Simulation summary

We ran r²SCAN+rVV10 on P$\bar{4}$m2 HgCdTe$_{2}$(001) [zincblende (100)] on a P2/c MgWO$_{4}$(11$\bar{1}$) substrate and found that its work per unit area to separate the interface into two free surfaces is 0.336 J m⁻², its minimum distance across the interface d$_{min}$ is 2.59 Å and its interface dipole barrier is -0.121 eV. When P6$_{3}$/mmc PdTe(10$\bar{1}$0) on a Pnma GeSe(100) substrate is calculated with r²SCAN+rVV10 (remark: this method failed a lab check: work of separation), the work per unit area to separate the interface into two free surfaces is 0.371 J m⁻². When Pm$\bar{3}$m YPd$_{3}$(110) on a F$\bar{4}$3m ZnSe(110) substrate is calculated with r²SCAN+rVV10 (remark: this method failed a lab check: work of separation), the work per unit area to separate the interface into two free surfaces is 1.78 J m⁻². We ran r²SCAN+rVV10 on I4/mmm VNi$_{3}$(001) on a Fm$\bar{3}$m TaN(100) substrate and found that its work per unit area to separate the interface into two free surfaces is 3.56 J m⁻², its minimum distance across the interface d$_{min}$ is 1.89 Å and its Φ(VNi$_{3}$) − Φ(TaN) is 1.65 eV.